Computed values

compound, space group, case, method, mean Nb–neighbor distance (14 nearest neighbors) [angstrom]
Ta2NbTiSi8, C222, 1/1 superlattice, PBE, 2.872